{"compound": "gas-phase protolysis ScCp2Cl + N2H4 → Sc(NH2NH)Cp2 + HCl", "method": "ωB97M-V//ωB97X-D3(BJ)", "remark": "this method missed its lab check on transition metals' reaction enthalpies", "heat of reaction ΔH at 298 K [kJ/mol]": 83.8, "Δ_rG(100 °C, 1 bar) [kJ/mol]": 96.2, "Δ_rG(200 °C, 1 bar) [kJ/mol]": 99.0, "Δ_rG(300 °C, 1 bar) [kJ/mol]": 101.5, "Δ_rG(400 °C, 1 bar) [kJ/mol]": 103.8}
{"compound": "hydroxylated monoclinic HfO2(001) surface (7.6 bridging OH/nm²)", "system": "Sn atom (in C8H25N4Sn; bonded to 4 N, and to 2 O of the surface) of reacted Sn(NMe2)4 (turned into C8H25N4Sn (with H from the slab, on Hf and O)), adsorbed at a surface density of 0.95 × 10¹⁴ per cm²", "method": "r2SCAN ΔSCF on r2SCAN+rVV10 geometries", "remark": "its lab check passed, but had no case like this; its calibration, in a metal, may not carry over; other products may be lower", "BE(Sn 3d5/2) relative to E_vac of the surface prior to adsorption (single-line experimental calibration) [eV]": 491.63}
{"compound": "GaN", "system": "pair made of H at an interstitial site and substitutional Mn on the Ga site (H_{i}–Mn_{Ga}), charge +1, spin 2, about Cs symmetry, nucleus: Ga with 4 N at 1.92 to 1.99 Å, 2.78 Å from the atom with the most spin", "method": "r2SCAN on HSE06 geometries", "remark": "the isotropic part lacks core polarization; in a test radical the isotropic part was over 25% off the all-electron value", "gallium-69 contact hyperfine constant [MHz]": 14.3, "⁶⁹Ga anisotropic hyperfine parameter b (A∥ = a + 2b) [MHz]": 1.05}
{"compound": "an antiparallel bilayer of MgCl2 on SnS2 in AbC CbA stacking", "system": "sites lettered from the bottom, anions in capitals, strained to a common lattice", "method": "rev-vdW-DF2", "remark": "not checked against measurements", "energy referenced to the AbC AcB stacking order [meV per unit cell]": 53.24, "interlayer separation measured between the facing planes of atoms [Å]": 3.665, "electrostatic potential offset between vacuum plateaus (top minus bottom) [mV]": 52.1}